tetragonal Ti5GaSb2(101) surface (I4/mcm), 9.2 Å thin film | HSE06 hybrid DFT | calculated Eg: 0.00 eV